Computed values

Crystal  Space group  observed  Method  Result
monoclinic ZrLaPN$_4$  P2$_1$/m  -  r2SCAN  volume 13.1 Å³ per atom
CsCl-type cesium iodide  Pm$\bar{3}$m  -  r2SCAN  net moment 0.00 μB per atom
orthorhombic VKCl$_3$  Pnma  -  r2SCAN+U+rVV10  volume 23.4 Å³ per atom
tetragonal MgLi$_6$SiH$_4$  I4/mmm  -  r2SCAN  volume 10.9 Å³ per atom
rhombohedral Pb$_8$NaCs$_3$O$_{18}$  R$\bar{3}$m  -  r2SCAN+rVV10  energy of formation -1.18 eV per atom
tetragonal Mo$_2$W$_2$Na$_3$O$_{12}$  P4/mmm  -  r2SCAN  energy above competing phases 8 meV/atom; states at Fermi level 0.18 per eV per atom
triclinic MnLiF$_4$  P1  -  the learned potential PET-OMATPES, at its own relaxed structure and not DFT's  volume in a learned potential, at its own relaxed structure 17.90 Å³ per atom; formation energy in a learned potential, at its own relaxed structures -2.905 eV per atom; energy above rivals in a learned potential, at its own relaxed structures 103 meV per atom
monoclinic IrCu$_3$Ac$_4$O$_{12}$  C2/m  -  r2SCAN  volume 12.6 Å³ per atom
alpha-dicalcium silicate  P$\bar{3}$m1  Ca2SiO4 (phase not stated): formation enthalpy = -3.333 eV/atom (298 K)  r2SCAN  energy of formation -3.20 eV per atom
tetragonal FeNiOF$_3$  P$\bar{4}$2$_1$m  -  r2SCAN+U  density 4.71 g/cm³; energy above competing phases 47 meV/atom
trigonal HgLuAsTe  P3m1  -  r2SCAN+rVV10  density 8.64 g/cm³; energy above competing phases 127 meV/atom; cohesive energy 3.53 eV/atom
KNaF2  Pnma  -  HSE06  calculated least direct gap 8.17 eV